formula & space group & system & theory & change of the net moment by a vacancy [μB] \\
\hline
trigonal TiTaW$_2$C$_4$ & P$\bar{3}$m1, no. 164 & neutral carbon vacancy & r²SCAN & 0.00 \\
orthorhombic CdBeTe$_2$ & Pna2$_1$, no. 33 & neutral tellurium vacancy & r2SCAN+rVV10 & 0.00 \\